DFT results

SiF$_3$–N(CH$_3$)$_2$ + H2O (aqueous Si–N cleavage, SiCN cluster model), 3 further explicit waters, in pure water, associative path by ωB97M-V/C-PCM//B3LYP-D4 (remark: this method missed its lab check; in ωB97M-V/SMD it lies below a neighboring minimum, so is no barrier from that side) → G(TS3, 2 H transfers) − ΣG(isolated reactants) at 25 °C 33.1 kJ/mol
the aqueous oxidation of the Ge-Si bond of Ge(SiH3)(OH)2-SiH3 (a cluster model of SiGe) by H2O2 with NH3, 3 further explicit waters, etchant at 1 mol/L, its parts already together, multistep oxidation by PBE0-D3(BJ)/SMD//B3LYP-D4 (remark: this method missed its lab check) → Gibbs energy of the third transition state relative to the separated reactants (Ge-O forms, O-O breaks and H transfer, 25 °C) 52.5 kJ/mol
Si-O bond rupture in the Si(C$_6$H$_5$)(OH)$_2$-OSiH$_3$ model cluster by water in aqueous solution, representing a low-k film or a silane monolayer, 3 further explicit waters, in pure water, associative path by r2SCAN-D4/SMD//B3LYP-D4 (remark: this method missed its lab check; in ωB97M-V/SMD it lies below a neighboring minimum, so is no barrier from that side) → G(TS3, Si-O breaking + H transfer) − G(separated reactants) at 25 °C 70.3 kJ/mol
Ge(OH)$_3$-SiH$_3$ Ge-Si bond oxidation by peracetic acid (PAA) with HF in water, cluster model of SiGe, 3 further explicit waters, etchant at 1 mol/L, its parts already together, multistep oxidation by ωB97M-V/C-PCM//B3LYP-D4 (remark: this method missed its lab check; in ωB97M-V/SMD it lies below a neighboring minimum, so is no barrier from that side) → free energy of the third activated complex (H transfer) relative to the sum of the individual reactant free energies at 25 °C 47.4 kJ/mol, ΔG(TS6) vs. separated reactants, H transfer, T = 25 °C -24.8 kJ/mol
Si–N bond cleavage in Si(NH$_2$)F$_2$-N(SiH$_3$)$_2$ (a silicon nitride cluster model) by OH⁻ with N(CH$_3$)$_4$⁺ in aqueous solution, 3 further explicit waters, etchant at 1 mol/L, its parts already together, associative path by ωB97M-V/SMD//B3LYP-D4 (remark: this method missed its lab check; in ωB97M-V/SMD it lies below a neighboring minimum, so is no barrier from that side) → free energy of the third activated complex (H transfer) relative to the sum of the individual reactant free energies at 25 °C -9.7 kJ/mol
H$_3$PO$_4$-assisted hydrolysis of the Si–N bond in the SiCN cluster model Si(NH$_2$)$_3$-NHSi(CH$_3$)$_3$ in aqueous solution, 3 further explicit waters, etchant at 1 mol/L, associative path by r2SCAN-D4/SMD//B3LYP-D4 (remark: this method missed its lab check; no saddle was found, so a constrained structure stands in for it) → TS3 free energy vs. free reactants (Si-N bond rupture, 25 °C) -39.1 kJ/mol
the aqueous cleavage of the Si-Ge bond of Si(GeH3)(OH)2-GeH3 (a cluster model of SiGe) by water, 6 further explicit waters, in pure water, associative path by r2SCAN-D4/SMD//B3LYP-D4 (remark: this method missed its lab check; in ωB97M-V/SMD it lies below a neighboring minimum, so is no barrier from that side) → free energy of the third activated complex (H transfer) relative to the sum of the individual reactant free energies at 25 °C 20.5 kJ/mol
Si–O bond cleavage in SiH$_2$(GeH$_3$)-OH (a cluster model of SiGe) by HF in aqueous solution, 3 further explicit waters, etchant at 1 mol/L, associative path by r2SCAN-D4/SMD//B3LYP-D4 (remark: this method missed its lab check; no saddle was found, so a constrained structure stands in for it) → TS3 free energy vs. free reactants (Si-O bond rupture, 25 °C) 22.0 kJ/mol
the aqueous cleavage of the Ge-Si bond of GeH2F-SiH3 (a cluster model of SiGe) by HF2⁻, 3 further explicit waters, etchant at 1 mol/L, associative path by ωB97M-V/C-PCM//B3LYP-D4 (remark: this method missed its lab check; in ωB97M-V/SMD it lies below a neighboring minimum, so is no barrier from that side) → relative Gibbs energy of transition state 3 (Ge-F formation and 2 H transfers, separated reactants = 0, 25 °C) 147.1 kJ/mol
the aqueous cleavage of the Sn-O bond of Sn(OH)3-OSn(OH)3 (a cluster model of SnO2) by HO2⁻ (keeping its O-O bond), 3 further explicit waters, etchant at 1 mol/L, a path on which the metal first binds the new group by ωB97M-V/C-PCM//B3LYP-D4 (remark: this method missed its lab check; no saddle was found, so a constrained structure stands in for it; includes the metal's uptake of water; the metal may hold too few waters; forms with a further bridge, which can be much lower, were left out) → TS3 free energy vs. free reactants (Sn-O bond rupture, 25 °C) -124.2 kJ/mol
the aqueous cleavage of the Si-N bond of SiF3-NHSiH3 (a cluster model of silicon nitride) by HF2⁻ with NH4⁺, 3 further explicit waters, etchant at 1 mol/L, its parts already together, associative path by ωB97M-V/SMD//B3LYP-D4 (remark: this method missed its lab check; in ωB97M-V/SMD it lies below a neighboring minimum, so is no barrier from that side) → G$_{rel}$ of the 3rd TS (Si-O bond-forming step, T = 25 °C, zero at separated reactants) -10.0 kJ/mol
Si–O bond cleavage in SiF$_3$-OSi(OH)$_3$ (a cluster model of SiO$_2$) by HF$_2$⁻ in aqueous solution, 6 further explicit waters, etchant at 1 mol/L, associative path by ωB97M-V/SMD//B3LYP-D4 (remark: this method missed its lab check; in ωB97M-V/SMD it lies below a neighboring minimum, so is no barrier from that side) → free energy of the third activated complex (H transfer) relative to the sum of the individual reactant free energies at 25 °C -45.5 kJ/mol
Si–O bond cleavage in Si(OSiH$_3$)(OH)$_2$-OSiH$_3$ (a cluster model of SiO$_2$) by H$_3$PO$_4$ in aqueous solution, 2 further explicit waters, etchant at 1 mol/L, associative path by PBE0-D3(BJ)/SMD//B3LYP-D4 (remark: this method missed its lab check; in ωB97M-V/SMD it lies below a neighboring minimum, so is no barrier from that side) → TS3 free energy vs. free reactants (Si-O bond rupture, 25 °C) 59.7 kJ/mol
the aqueous cleavage of the Ga-P bond of GaCl2(H2O)-PH2 (a cluster model of GaP) by H3PO4, 3 further explicit waters, etchant at 1 mol/L, a path on which the metal first binds the new group by ωB97M-V/SMD//B3LYP-D4 (remark: this method missed its lab check; in ωB97M-V/SMD it lies below a neighboring minimum, so is no barrier from that side; includes the metal's uptake of water; the metal may hold too few waters) → TS3 free energy vs. free reactants (Ga-P bond rupture, 25 °C) -6.6 kJ/mol
the aqueous cleavage of the Si-N bond of Si(CH2SiH3)(OH)2-NHSiH3 (a cluster model of SiCN) by water (helped by NH3), 3 further explicit waters, etchant at 1 mol/L, associative path by ωB97M-V/C-PCM//B3LYP-D4 (remark: this method missed its lab check; in ωB97M-V/SMD it lies below a neighboring minimum, so is no barrier from that side) → TS3 free energy vs. free reactants (Si-N bond rupture, 25 °C) 41.6 kJ/mol
silicon nitride wet-etch step in which H2O cleaves the Si-N bond of the model cluster Si(NH$_2$)$_2$(OH)-NHSiH$_3$ in aqueous solution, 2 further explicit waters, in pure water, associative path by ωB97M-V/SMD//B3LYP-D4 (remark: this method missed its lab check; in ωB97M-V/SMD it lies below a neighboring minimum, so is no barrier from that side) → free energy of the third activated complex (H transfer) relative to the sum of the individual reactant free energies at 25 °C 32.9 kJ/mol
NH$_4$⁺-assisted Si–Ge cleavage by aqueous HF$_2$⁻ in the SiH(OH)$_2$-GeH$_3$ model of SiGe, 3 further explicit waters, etchant at 1 mol/L, its parts already together, associative path by r2SCAN-D4/SMD//B3LYP-D4 (remark: this method missed its lab check; in ωB97M-V/SMD it lies below a neighboring minimum, so is no barrier from that side) → free energy of the third activated complex (H transfer) relative to the sum of the individual reactant free energies at 25 °C 3.7 kJ/mol
aqueous cleavage of the Si-H bond of Si-H at a corner of a ten-atom cage cut from silicon and capped with H, as on a (111) face (a cluster model of silicon) by OH⁻ with N(CH3)4⁺, 3 further explicit waters, etchant at 1 mol/L, its parts already together, associative path by ωB97M-V/SMD//B3LYP-D4 (remark: this method missed its lab check; in ωB97M-V/SMD it lies below a neighboring minimum, so is no barrier from that side) → free energy of the third activated complex (H transfer) relative to the sum of the individual reactant free energies at 25 °C 51.3 kJ/mol
aqueous cleavage of the Si-H bond of Si-H at a corner of a ten-atom cage cut from silicon and capped with H, as on a (111) face (a cluster model of silicon) by water (helped by NH3), 3 further explicit waters, etchant at 1 mol/L, associative path by r2SCAN-D4/SMD//B3LYP-D4 (remark: this method missed its lab check; in ωB97M-V/SMD it lies below a neighboring minimum, so is no barrier from that side) → free energy of the third activated complex (H transfer) relative to the sum of the individual reactant free energies at 25 °C 75.3 kJ/mol
scission of the boron–oxygen bond of BF$_2$-OSi(OH)$_3$, a cluster model of borosilicate glass, by HF plus H$_3$PO$_4$ in water, 3 further explicit waters, etchant at 1 mol/L, its parts already together, associative path by r2SCAN-D4/SMD//B3LYP-D4 (remark: this method missed its lab check; no saddle was found, so a constrained structure stands in for it) → TS3 free energy vs. free reactants (B-O bond rupture, 25 °C) 35.5 kJ/mol
the aqueous cleavage of the Si-O bond of Si(OSiH3)F2-OSiH3 (a cluster model of SiO2) by HF2⁻, no further explicit waters, etchant at 1 mol/L, associative path by ωB97M-V/SMD//B3LYP-D4 (remark: this method missed its lab check; with so few waters the separated reactants lie too high, so the etchant seems too reactive) → TS3 free energy vs. free reactants (Si-O bond rupture, 25 °C) -12.1 kJ/mol, ΔG of the product complex vs. separated reactants (25 °C) -31.9 kJ/mol
hydrolytic Si–N scission mediated by aqueous NH$_3$ in a Si(NH$_2$)(OH)$_2$-N(SiH$_3$)$_2$ cluster representing silicon nitride, 3 further explicit waters, etchant at 1 mol/L, associative path by PBE0-D3(BJ)/SMD//B3LYP-D4 (remark: this method missed its lab check; in ωB97M-V/SMD it lies below a neighboring minimum, so is no barrier from that side) → free energy of the third activated complex (H transfer) relative to the sum of the individual reactant free energies at 25 °C 50.0 kJ/mol, G$_{TS4}$ − ΣG(isolated reactants) at 25 °C (cleavage of the Si–N bond and transfer of H) 53.9 kJ/mol
the aqueous cleavage of the Si-N bond of Si(OSi(OH)3)(OH)2-NHSiH3 (a cluster model of nitride with silica on it) by water (helped by NH3), 3 further explicit waters, etchant at 1 mol/L, associative path by r2SCAN-D4/SMD//B3LYP-D4 (remark: this method missed its lab check; in ωB97M-V/SMD it lies below a neighboring minimum, so is no barrier from that side) → TS3 free energy vs. free reactants (Si-N bond rupture, 25 °C) 10.3 kJ/mol
Hf–O bond cleavage in Hf(OH)$_3$-OHf(OH)$_3$ (a cluster model of HfO$_2$) by HF in aqueous solution, no further explicit waters, etchant at 1 mol/L, a path on which the metal first binds the new group by ωB97M-V/SMD//B3LYP-D4 (remark: this method missed its lab check; in ωB97M-V/SMD it lies below a neighboring minimum, so is no barrier from that side; includes the metal's uptake of water; the metal may hold too few waters; forms with a further bridge, which can be much lower, were left out) → TS3 free energy vs. free reactants (Hf-O bond rupture, 25 °C) -22.7 kJ/mol